When the (1 0 0) face of Pb$_2$Sn$_2$S$_3$Te (P-1, #2) (6.9 Å thick film) is calculated with DFT-r2SCAN (remark: doubtful: the cell's symmetry or starting geometry may have kept it from a lower structure), the separation of the film's two opposite outermost atomic planes is 6.082 Å and the shortest nearest-neighbor distance is 2.565 Å. We ran DFT-HSE06 on the point defect $\mathrm{In_{Nb}}$ (5-fold site) in Ba$_2$Nb$_5$O$_9$ (P4/mmm, #123) (on 1 of 10 sublattice sites) and found that its density of states within about 0.4 eV of the Fermi energy is 0.159 states/eV per atom. When the (11-20) face of Co$_3$Zn (P-6m2, #187) (6.3 Å thick film) is calculated with HSE12s (remark: doubtful: it includes the strain energy of another functional's geometry), the γ$_{surf}$ is 1.0 J/m². When the (11-20) face of Ta$_4$GaAlC$_2$ (P-6m2, #187) (7.7 Å thick film) is calculated with DFT-r2SCAN, the density of states within about 0.2 eV of the Fermi energy is 0.555 states/eV per atom. When the (100) surface of AuCu2SiS4 (I-42m) (8.0 Å film) is calculated with DFT-PBEsol, the density of states within about 0.2 eV of the Fermi energy is 0.592 states/eV per atom. When a two-dimensional (2D) nanosheet of Ga$_2$TeS is calculated with DFT-r2SCAN, the ionization energy is 5.7 eV. When Rb2ZrClBr5 (I4mm) is calculated with DFT-r2SCAN, the length of lattice vector a is 7.600 Å and the length of lattice vector c is 10.58 Å. When Mg$_2$CdZnTe$_4$ (R3m, #160) is calculated with DFT-HSE06, the calculated direct band gap is 2.065 eV. When Zn substituting for Cd (next to 1 Se and 3 Te) in Cd2SeTe (P3m1) (1 in 16) is calculated with r2SCAN+D3(BJ)-ATM (remark: doubtful: it includes the strain energy of another functional's geometry), the substitutional energy is -0.1 eV. We ran optB88-vdW on the point defect $\mathrm{I_{Se}}$ in NaCl-type cadmium selenide (on 1 of 16 sublattice sites) (remark: doubtful: it includes the strain energy of another functional's geometry) and found that its substitutional energy is -0.5 eV. We ran DFT-r2SCAN on Pt substituting for Si (site 3 of 3) in Mg9Si5 (P63/m) (1 in 10) and found that its length of lattice vector a is 7.218 Å, its length of lattice vector c is 11.93 Å, its average distance from the impurity site to the 9 nearest atoms is 2.749 Å and its volume change per atom is -0.823 %. When the point defect $\mathrm{Fe_{Zr}}$[0] in MgCu2-type ZrFe$_2$ (24-atom host supercell) is calculated with DFT-PBEsol, the mean radial shift ⟨Δr⟩ of the defect's first neighbours (negative if inward) is -0.040 Å and the largest displacement magnitude among host-lattice atoms is 0.132 Å.